Relaxed structures from a DFT study of Si on Al's site next to Si on Al's site in Al2O3 (C2/m)

They can include metastable forms, forms that only their symmetry keeps from distorting, and reference structures, such as a clean host or a free molecule. Many lattices were held, and may come from another functional. Learned potentials proposed many of the starting structures, and made any amorphous part.

A supercell with the defect (38 Al, 60 O and 2 Si atoms, charge -2), relaxed in r2SCAN:
100
Lattice="4.5511 -7.275 5.4425 -4.5511 -7.275 -5.4425 2.7066 0 -10.9108" pbc="T T T"
Al -1.123 -7.338 -14.748
O -0.807 -7.284 -13.022
Al -1.126 -8.742 -11.889
Al -1.061 -5.821 -11.906
O 0.765 -11.643 -11.371
O 0.744 -8.716 -11.305
O 0.724 -5.833 -11.269
O 0.724 -2.906 -11.269
O -1.275 -7.274 -10.534
Al 0.678 -10.135 -10.045
Al 0.559 -7.276 -9.9
Al 0.573 -4.369 -9.907
O 2.525 -13.186 -9.689
O 2.524 -10.101 -9.688
O 2.36 -7.296 -9.551
O 2.398 -4.368 -9.586
O 2.36 -1.441 -9.551
Al 3.318 -11.644 -9.352
Al 3.429 -8.674 -9.305
Al -2.589 -7.327 -9.268
Al 3.309 -5.836 -9.294
Al 3.309 -2.901 -9.293
O 0.862 -11.644 -9.011
O 0.284 -8.777 -8.8
O 0.258 -5.824 -8.761
O 0.258 -2.915 -8.762
O 3.731 -11.644 -7.629
O 3.745 -8.728 -7.579
O -2.15 -7.269 -7.57
O 3.715 -5.834 -7.59
O 3.715 -2.903 -7.59
Si 0.794 -11.645 -7.382
Al 0.63 -8.771 -7.078
Al 0.682 -5.831 -7.048
Al 0.682 -2.908 -7.048
O 1.607 -13.013 -6.85
O 1.607 -10.276 -6.849
O 1.589 -7.318 -6.785
O 1.62 -4.369 -6.799
O 1.589 -1.421 -6.785
Al 3.49 -10.192 -6.464
Al -2.423 -5.822 -6.451
Al 3.465 -4.368 -6.466
Al 3.425 -7.27 -6.447
Al -2.462 -8.695 -6.298
O 5.295 -7.297 -5.864
O -0.56 -8.685 -5.771
O -0.62 -5.822 -5.834
O -0.62 -2.916 -5.834
O 3.292 -11.644 -5.114
O 3.276 -8.739 -5.092
O -2.557 -7.226 -5.077
O 3.36 -5.825 -5.125
O 3.36 -2.913 -5.126
Al 5.229 -5.878 -4.603
Al 5.11 -8.737 -4.458
Al -0.883 -10.194 -4.427
Al -0.69 -7.243 -4.442
Al -0.814 -4.369 -4.426
O 1.049 -13.113 -4.171
O 1.049 -10.174 -4.17
O 0.956 -4.369 -4.229
O 1.149 -7.154 -4.095
O 1.149 -1.584 -4.095
Al 1.963 -11.643 -3.879
Al 1.963 -8.685 -3.826
Al 2.125 -5.641 -3.755
Al 2.124 -3.096 -3.755
O 4.836 -7.236 -3.358
O -1.111 -11.644 -3.253
O -0.972 -8.676 -3.288
O -1.123 -5.838 -3.304
O -1.123 -2.9 -3.304
O 2.399 -11.644 -2.17
O 2.402 -8.743 -2.128
O 2.523 -6.012 -2.008
O 2.521 -2.726 -2.008
Si 3.118 -4.369 -1.87
Al -0.614 -11.644 -1.619
Al -0.63 -8.716 -1.6
Al 5.181 -7.243 -1.635
Al -0.638 -5.802 -1.605
Al -0.637 -2.937 -1.605
O 0.225 -4.37 -1.352
O 0.29 -13.105 -1.331
O 0.29 -10.183 -1.331
O 0.267 -7.271 -1.269
O 0.268 -1.468 -1.269
Al 2.128 -10.191 -1.008
Al 2.088 -7.318 -0.856
O 3.992 -7.328 -0.328
O 3.558 -4.368 -0.17
O 1.947 -11.644 0.34
O 1.994 -8.787 0.366
O 1.923 -6.167 0.585
O 1.923 -2.57 0.586
Al 3.861 -8.77 1.001
Al 3.669 -5.819 1.015
O 3.579 -7.337 2.155
Al 3.921 -7.297 3.843

A supercell with the defect (38 Al, 60 O and 2 Si atoms, charge -2), relaxed in HSE06:
100
Lattice="4.5511 -7.275 5.4425 -4.5511 -7.275 -5.4425 2.7066 0 -10.9108" pbc="T T T"
Al -1.124 -7.337 -14.747
O -0.811 -7.284 -13.021
Al -1.129 -8.742 -11.889
Al -1.063 -5.82 -11.906
O 0.764 -11.643 -11.374
O 0.745 -8.717 -11.308
O 0.722 -5.833 -11.271
O 0.723 -2.905 -11.271
O -1.275 -7.274 -10.532
Al 0.677 -10.134 -10.047
Al 0.559 -7.276 -9.9
Al 0.575 -4.369 -9.908
O 2.524 -13.184 -9.687
O 2.524 -10.103 -9.687
O 2.361 -7.297 -9.553
O 2.4 -4.369 -9.589
O 2.36 -1.44 -9.553
Al 3.318 -11.644 -9.352
Al 3.427 -8.675 -9.305
Al -2.591 -7.328 -9.267
Al 3.307 -5.837 -9.294
Al 3.306 -2.9 -9.293
O 0.856 -11.644 -9.013
O 0.286 -8.777 -8.801
O 0.263 -5.823 -8.763
O 0.262 -2.915 -8.763
O 3.727 -11.644 -7.628
O 3.74 -8.729 -7.579
O -2.153 -7.27 -7.569
O 3.708 -5.834 -7.589
O 3.709 -2.903 -7.589
Si 0.795 -11.644 -7.386
Al 0.628 -8.772 -7.079
Al 0.684 -5.831 -7.049
Al 0.683 -2.907 -7.049
O 1.602 -13.009 -6.851
O 1.602 -10.279 -6.851
O 1.586 -7.32 -6.785
O 1.617 -4.369 -6.798
O 1.586 -1.418 -6.786
Al 3.489 -10.193 -6.463
Al -2.423 -5.823 -6.451
Al 3.463 -4.369 -6.466
Al 3.423 -7.27 -6.447
Al -2.463 -8.697 -6.296
O 5.295 -7.296 -5.866
O -0.559 -8.685 -5.771
O -0.62 -5.823 -5.837
O -0.62 -2.914 -5.837
O 3.292 -11.644 -5.113
O 3.276 -8.739 -5.09
O -2.558 -7.227 -5.076
O 3.36 -5.825 -5.126
O 3.359 -2.912 -5.127
Al 5.228 -5.879 -4.605
Al 5.11 -8.737 -4.458
Al -0.881 -10.194 -4.426
Al -0.688 -7.243 -4.442
Al -0.812 -4.369 -4.425
O 1.053 -13.113 -4.17
O 1.053 -10.174 -4.17
O 0.956 -4.369 -4.227
O 1.152 -7.152 -4.093
O 1.152 -1.586 -4.093
Al 1.963 -11.644 -3.878
Al 1.961 -8.685 -3.824
Al 2.126 -5.64 -3.753
Al 2.126 -3.098 -3.754
O 4.837 -7.236 -3.359
O -1.105 -11.644 -3.253
O -0.966 -8.676 -3.288
O -1.123 -5.84 -3.307
O -1.123 -2.898 -3.306
O 2.396 -11.644 -2.169
O 2.398 -8.743 -2.126
O 2.526 -6.007 -2.004
O 2.523 -2.731 -2.004
Si 3.118 -4.369 -1.864
Al -0.612 -11.644 -1.619
Al -0.627 -8.716 -1.6
Al 5.179 -7.242 -1.637
Al -0.641 -5.802 -1.608
Al -0.639 -2.937 -1.608
O 0.216 -4.37 -1.357
O 0.29 -13.105 -1.329
O 0.29 -10.183 -1.329
O 0.267 -7.268 -1.27
O 0.267 -1.47 -1.269
Al 2.128 -10.19 -1.008
Al 2.088 -7.316 -0.855
O 3.993 -7.329 -0.328
O 3.56 -4.368 -0.17
O 1.949 -11.644 0.342
O 1.993 -8.786 0.367
O 1.925 -6.17 0.591
O 1.924 -2.569 0.592
Al 3.864 -8.77 1.001
Al 3.67 -5.819 1.015
O 3.586 -7.337 2.155
Al 3.925 -7.298 3.843

A supercell with the defect (38 Al, 60 O and 2 Si atoms, charge -2), relaxed in PBEsol:
100
Lattice="4.5511 -7.275 5.4425 -4.5511 -7.275 -5.4425 2.7066 0 -10.9108" pbc="T T T"
Al -1.114 -7.346 -14.746
O -0.793 -7.285 -13.019
Al -1.128 -8.74 -11.889
Al -1.06 -5.82 -11.908
O 0.764 -11.644 -11.362
O 0.74 -8.709 -11.3
O 0.73 -5.827 -11.266
O 0.73 -2.911 -11.266
O -1.278 -7.271 -10.539
Al 0.674 -10.133 -10.042
Al 0.555 -7.275 -9.901
Al 0.568 -4.369 -9.908
O 2.52 -13.2 -9.7
O 2.52 -10.087 -9.699
O 2.392 -4.369 -9.588
O 2.356 -7.293 -9.548
O 2.355 -1.444 -9.548
Al 3.292 -11.644 -9.352
Al 3.437 -8.666 -9.304
Al -2.589 -7.325 -9.266
Al 3.312 -5.833 -9.293
Al 3.311 -2.904 -9.292
O 0.886 -11.644 -9.005
O 0.268 -8.776 -8.803
O 0.24 -5.822 -8.764
O 0.24 -2.916 -8.765
O 3.733 -11.644 -7.631
O 3.758 -8.728 -7.577
O -2.132 -7.267 -7.567
O 3.73 -5.835 -7.588
O 3.73 -2.903 -7.588
Si 0.789 -11.644 -7.365
Al 0.62 -8.774 -7.08
Al 0.676 -2.907 -7.05
Al 0.677 -5.831 -7.05
O 1.611 -13.018 -6.839
O 1.612 -10.271 -6.838
O 1.588 -7.32 -6.786
O 1.623 -4.369 -6.804
O 1.588 -1.418 -6.786
Al 3.491 -10.193 -6.465
Al 3.465 -4.368 -6.465
Al 3.423 -7.273 -6.447
Al -2.424 -5.818 -6.448
Al -2.457 -8.687 -6.3
O 5.29 -7.304 -5.859
O -0.558 -8.685 -5.759
O -0.62 -5.818 -5.824
O -0.62 -2.92 -5.824
O 3.291 -11.644 -5.119
O 3.273 -8.742 -5.097
O -2.553 -7.221 -5.081
O 3.357 -5.824 -5.128
O 3.356 -2.913 -5.129
Al 5.226 -5.881 -4.6
Al 5.106 -8.738 -4.459
Al -0.881 -10.19 -4.427
Al -0.692 -7.24 -4.439
Al -0.824 -4.369 -4.423
O 1.042 -13.112 -4.166
O 1.042 -10.175 -4.166
O 0.953 -4.369 -4.234
O 1.145 -7.153 -4.093
O 1.145 -1.585 -4.093
Al 1.967 -11.644 -3.876
Al 1.963 -8.687 -3.823
Al 2.122 -5.646 -3.759
Al 2.122 -3.093 -3.759
O 4.82 -7.237 -3.362
O -1.134 -11.644 -3.258
O -0.988 -8.673 -3.288
O -1.137 -5.836 -3.298
O -1.136 -2.902 -3.298
O 2.415 -11.644 -2.166
O 2.421 -8.746 -2.125
O 2.548 -6.028 -2.016
O 2.543 -2.711 -2.016
Si 3.111 -4.369 -1.874
Al -0.619 -11.644 -1.623
Al -0.636 -8.714 -1.598
Al 5.17 -7.24 -1.638
Al -0.628 -5.795 -1.602
Al -0.627 -2.943 -1.602
O 0.269 -4.369 -1.355
O 0.292 -13.105 -1.337
O 0.292 -10.182 -1.337
O 0.275 -7.271 -1.269
O 0.276 -1.467 -1.268
Al 2.127 -10.194 -1.005
Al 2.094 -7.326 -0.858
O 3.994 -7.329 -0.315
O 3.573 -4.368 -0.174
O 1.935 -11.644 0.339
O 1.997 -8.792 0.361
O 1.922 -6.164 0.573
O 1.922 -2.574 0.574
Al 3.859 -8.773 1.004
Al 3.671 -5.822 1.015
O 3.563 -7.34 2.155
Al 3.916 -7.299 3.845

A supercell with the defect (38 Al, 60 O and 2 Si atoms, charge -2), relaxed in RPBE:
100
Lattice="4.5511 -7.275 5.4425 -4.5511 -7.275 -5.4425 2.7066 0 -10.9108" pbc="T T T"
Al -1.115 -7.346 -14.745
O -0.784 -7.283 -13.022
Al -1.126 -8.739 -11.893
Al -1.058 -5.819 -11.911
O 0.768 -11.644 -11.364
O 0.743 -8.707 -11.3
O 0.736 -5.825 -11.266
O 0.736 -2.913 -11.267
O -1.283 -7.269 -10.539
Al 0.671 -10.131 -10.04
Al 0.552 -7.273 -9.896
Al 0.565 -4.369 -9.903
O 2.519 -13.201 -9.698
O 2.518 -10.087 -9.698
O 2.391 -4.369 -9.586
O 2.357 -7.29 -9.545
O 2.356 -1.447 -9.545
Al 3.291 -11.644 -9.353
Al 3.436 -8.666 -9.303
Al -2.587 -7.326 -9.264
Al 3.316 -5.831 -9.295
Al 3.315 -2.906 -9.294
O 0.878 -11.644 -9.004
O 0.257 -8.774 -8.8
O 0.227 -5.822 -8.759
O 0.227 -2.916 -8.759
O 3.744 -11.644 -7.636
O 3.767 -8.73 -7.58
O -2.112 -7.267 -7.572
O 3.745 -5.836 -7.593
O 3.745 -2.901 -7.593
Si 0.78 -11.644 -7.362
Al 0.616 -8.774 -7.079
Al 0.676 -5.831 -7.048
Al 0.675 -2.907 -7.049
O 1.604 -13.016 -6.834
O 1.605 -10.273 -6.834
O 1.589 -7.32 -6.788
O 1.626 -4.369 -6.808
O 1.589 -1.419 -6.788
Al 3.494 -10.194 -6.469
Al 3.426 -7.273 -6.451
Al -2.419 -5.819 -6.454
Al 3.47 -4.369 -6.47
Al -2.454 -8.69 -6.302
O 5.294 -7.306 -5.859
O -0.553 -8.684 -5.753
O -0.617 -5.819 -5.822
O -0.617 -2.919 -5.822
O -0.941 -11.644 -5.623
O 3.286 -11.644 -5.119
O 3.269 -8.744 -5.097
O -2.559 -7.224 -5.081
O 3.353 -5.823 -5.126
O 3.352 -2.914 -5.128
Al 5.222 -5.882 -4.597
Al 5.104 -8.74 -4.455
Al -0.884 -10.192 -4.425
Al -0.696 -7.24 -4.431
Al -0.831 -4.369 -4.416
O 1.04 -13.113 -4.156
O 1.04 -10.174 -4.156
O 0.946 -4.369 -4.232
O 1.141 -7.153 -4.085
O 1.141 -1.585 -4.085
Al 1.966 -11.644 -3.875
Al 1.965 -8.686 -3.822
Al 2.121 -5.641 -3.757
Al 2.121 -3.097 -3.757
O 4.81 -7.239 -3.358
O -1.156 -11.644 -3.255
O -1.015 -8.674 -3.283
O -1.152 -5.835 -3.29
O -1.152 -2.903 -3.289
O 2.433 -11.644 -2.171
O 2.44 -8.745 -2.13
O 2.562 -6.032 -2.022
O 2.559 -2.707 -2.021
Si 3.117 -4.369 -1.888
Al -0.619 -11.644 -1.627
Al -0.637 -8.714 -1.598
Al 5.167 -7.241 -1.636
Al -0.622 -5.791 -1.599
Al -0.621 -2.947 -1.599
O 0.286 -4.369 -1.356
O 0.296 -13.105 -1.347
O 0.296 -10.182 -1.346
O 0.278 -7.271 -1.276
O 0.279 -1.466 -1.275
Al 2.132 -10.194 -1.011
Al 2.097 -7.323 -0.86
O 3.999 -7.33 -0.31
O 1.931 -11.644 0.338
O 1.992 -8.788 0.361
O 1.918 -6.141 0.557
O 1.918 -2.597 0.558
Al 3.855 -8.773 1.011
Al 3.668 -5.821 1.016
O 3.537 -7.339 2.16
Al 3.915 -7.299 3.844
